Simulation summary

* chalcopyrite AgAlSe2, neutral missing Ag atom (V_Ag), supercell size: 32 atoms, reference: pure elements: PBEsol E_f 0.84 eV
* ordered In0.25Ga0.75P in R3m, neutral missing Ga atom (V_Ga) (site 3 of 3), supercell size: 32 atoms, reference: pure elements: RPBE+D3 (remark: doubtful: it includes the strain energy of another functional's geometry) E_f 4.05 eV
* 4H-Ge, neutral lattice vacancy (V_Ge) (site 1 of 2), 32-atom supercell at -3% equibiaxial strain parallel to (0001), pure elements as reservoirs: Tersoff (force field) E_f 3.64 eV
* ordered In0.25Ga0.75N in P3m1, neutral missing Ga atom (V_Ga) (site 2 of 3), supercell size: 32 atoms, reference: pure elements: SevenNet-0 (machine-learned potential) E_f 6.92 eV
* TaWS4 in P-6m2, neutral W vacancy, 24-atom cell, from the pure elements: PET-OMat-S (machine-learned potential) (remark: doubtful: it includes the strain energy of another functional's geometry) E_f 6.03 eV
* epsilon-CoSi, neutral missing Co atom (V_Co), 32-atom cell, Co-rich growth conditions: PBEsol E_f 1.59 eV
* high-temperature tetragonal NbPO5, neutral missing O atom (V_O) (next to 1 Nb), supercell size: 28 atoms, reference: pure elements: optB88-vdW (remark: doubtful: it includes the strain energy of another functional's geometry) E_f 6.02 eV
* ordered Sn0.2Si0.8C in I-4, neutral Sn-on-C antisite (Sn_C) (next to 4 Si), supercell size: 40 atoms, reference: pure elements: LDA (remark: doubtful: it includes the strain energy of another functional's geometry) E_f 5.61 eV
* HfNbS4 (hafnium niobium sulfide) in P-3m1, neutral missing S atom (V_S) (next to 3 Nb), supercell size: 24 atoms, reference: pure elements: PET-OMAD-S (machine-learned potential) (remark: doubtful: it includes the strain energy of another functional's geometry) E_f 2.24 eV
* ZnSiN2 in R3m, neutral Cu interstitial (Cu_i), supercell size: 28 atoms, reference: pure elements: LDA (remark: doubtful: it includes the strain energy of another functional's geometry) E_f 4.26 eV
* GeSb2Se4, neutral Se-on-Ge antisite (Se_Ge) in a sheet, supercell size: 28 atoms, reference: pure elements: PET-OMat-S (machine-learned potential) (remark: doubtful: it includes the strain energy of another functional's geometry) E_f 1.05 eV
* RbMg2AsSe in I-4m2, neutral missing As atom (V_As), biaxial ε_∥ = -1%, (001) plane in the ordered lattice's basis, cell size 25 atoms, μ_i at pure-element values: AM05 (remark: doubtful: it includes the strain energy of another functional's geometry) E_f 2.52 eV
* marcasite-type RuAs2, neutral missing As atom (V_As), 24-atom cell, Ru-rich growth conditions: SevenNet-0 (machine-learned potential) E_f 1.33 eV
* PtSeTe in P3m1, neutral Se-on-Te antisite (Se_Te), supercell size: 27 atoms, reference: pure elements: r2SCAN+D3(BJ) E_f 0.04 eV
* Bi3SbS3Te3, neutral missing S atom (V_S) (next to 5 Bi and 1 Sb) in a sheet, supercell size: 20 atoms, reference: pure elements: PBE E_f 1.65 eV
* Rb2SnF6 in P-3, neutral F vacancy, 27-atom cell, from the pure elements: PBE E_f 4.51 eV
* GeSb2STe3 in R3m, neutral missing Ge atom (V_Ge), supercell size: 28 atoms, reference: pure elements: rev-vdW-DF2 E_f 1.26 eV
* ordered Hf0.25Zr0.75N in C2/m, neutral missing Hf atom (V_Hf), supercell size: 32 atoms, reference: pure elements: LDA (remark: doubtful: it includes the strain energy of another functional's geometry) E_f 3.61 eV
* In3AsSb2 in P3m1, neutral missing As atom (V_As), supercell size: 24 atoms, reference: pure elements: PET-OMAD-S (machine-learned potential) E_f 2.06 eV
* ordered AlSe0.5S0.5 in P-6m2, neutral Se self-interstitial (Se_i), supercell size: 32 atoms, reference: pure elements: PBE+D3 E_f -0.09 eV
* AuInO2 (gold indium oxide) in R-3m, neutral missing O atom (V_O), supercell size: 28 atoms, reference: pure elements: r2SCAN+rVV10 (remark: doubtful: it includes the strain energy of another functional's geometry) E_f 2.90 eV
* Na5ReO6 (sodium rhenium oxide) in C2/m, neutral missing Na atom (V_Na) (site 2 of 3), supercell size: 36 atoms, reference: pure elements: PBE (remark: doubtful: it includes the strain energy of another functional's geometry) E_f 3.52 eV
* In2GaAsSb2 in Pmn2_1, neutral Sb-on-As antisite (Sb_As), supercell size: 24 atoms, reference: pure elements: PBEsol (remark: doubtful) E_f 0.32 eV
* BiSbTe2 in P3m1, neutral missing Sb atom (V_Sb) (site 3 of 3), supercell size: 36 atoms, reference: pure elements: SevenNet-l3i5+D3(BJ) (machine-learned potential) E_f 1.32 eV